Computed values

Formula & Symmetry & Case & Functional & Remark & Ionisation energy [eV] \\
\hline
cubic CaZrF6(110) surface & - & 12.0 Å thick film & DFT (LDA) & - & 9.06 \\
monoclinic In2Ga2BAs5(010) surface & #8 & 7.9 Å thick film & HSEsol & - & 5.34 \\
hexagonal LaSF(11-20) surface & #187 & 16.4 Å thick film & HSE12s & - & 5.76 \\
rhombohedral InAlPSb(11-20) surface & #160 & 6.3 Å thick film & HSEsol+SOC & - & 5.36 \\
monoclinic Pb2Sn4S3Se3(110) surface & #10 & 3.6 Å thick film & DFT (LDA) & - & 4.74 \\
Li2ZrO3 & Cmmm & (100) surface, 10.5 Å film & DFT (LDA) & - & 5.32 \\
monoclinic SrCuBiS3 (strontium copper bismuth sulfide) & #11 & (010) slab, 7.9 Å thick film & optB86b-vdW & - & 4.56 \\
monoclinic CuHgInTe3 (copper mercury indium telluride) & #8 & (010) slab, 4.4 Å thick film & DFT (r2SCAN) & - & 4.89 \\
tetragonal K2PtH4 (potassium platinum hydride) & #136 & (100) slab, 11.1 Å thick film & TM & - & 4.70 \\
Mo4S5Se2Te & - & atomically thin sheet & HISS & doubtful & 5.87 \\
monoclinic Cu2CdGeS3Se(010) surface & #8 & 3.9 Å thick film & HSE03 & - & 6.31 \\
orthorhombic CsO4I(001) surface & #62 & 7.2 Å thick film & HSE03+SOC & - & 8.46 \\
orthorhombic HgZnSeTe(010) surface & #31 & 8.7 Å thick film & DFT (r2SCAN) & - & 5.21 \\
monoclinic VPt4S3Se7 & #8 & atomically thin sheet, 2-layer slab & HSE06+D3(BJ) & doubtful: this k-mesh is coarse for a metal & 5.50 \\
monoclinic InSb5Se4Te5 & #8 & atomically thin sheet, 2-layer slab & r2SCAN+rVV10 & doubtful & 4.89 \\
tetragonal Na2TlPO4(100) surface & #121 & 14.1 Å thick film & PBEsol+D3(BJ) & - & 5.36 \\
monoclinic Pb3SSeTe(110) surface & #11 & 7.7 Å thick film & DFT (r2SCAN) & - & 4.85 \\
NiV2O6 & Amm2 & (010) surface, 5.3 Å film & r2SCAN+rVV10 & - & 7.78 \\
rhombohedral CrAlF6 (chromium aluminum fluoride) & #148 & (11-20) slab, 7.4 Å thick film & DFT-PBEsol & - & 7.45 \\
monoclinic MgPb3S3Se(010) surface & #8 & 8.2 Å thick film & hybrid DFT (HSE06) & - & 5.18 \\
trigonal Cs2ScCoBr6 (cesium scandium cobalt bromide) & #164 & (10-10) slab, 19.7 Å thick film & hybrid DFT (HSE06) & - & 4.15 \\
AgBr3 & R-3m & (11-20) surface, 4.2 Å film & DFT-PBEsol & - & 6.17 \\
trigonal Li2UN2 (lithium uranium nitride) & #164 & (11-20) slab, 3.4 Å thick film & hybrid DFT (HSE06) & - & 2.42 \\
monoclinic ordered Hf0.5Zr0.5O2(010) surface & #7 & 10.1 Å thick film & DFT-PBEsol & - & 7.10 \\
monoclinic Al4PAsSb2(010) surface & #8 & 10.4 Å thick film & DFT (r2SCAN) & - & 5.38 \\
CsMgI3 & P63/mmc & (10-10) surface, 7.0 Å film & hybrid DFT (HSE06) & - & 5.97 \\
Ag2HgGeSe2Te2 & Fmm2 & (110) surface, 12.3 Å film & DFT (LDA) & doubtful: the cells may differ in a second way, such as a distortion that only some of them made, so their differences needn't come from the stated change & 5.63 \\
cotunnite PbCl2(001) surface & #62 & 10.0 Å thick film & DFT (r2SCAN) & - & 7.43 \\
trigonal ordered Al0.5Ga0.5N(11-20) surface & #156 & 6.3 Å thick film & WC & - & 5.81 \\
monoclinic AgGeSiP3(010) surface & #8 & 3.8 Å thick film & DFT (r2SCAN) & - & 5.43 \\
Pt3TiTeSe7 & Cm & sheet, 2 layers & r2SCAN+rVV10 & doubtful & 5.59 \\
orthorhombic YCuS2 (yttrium copper sulfide) & #19 & (001) slab, 6.2 Å thick film & DFT (r2SCAN) & - & 5.62 \\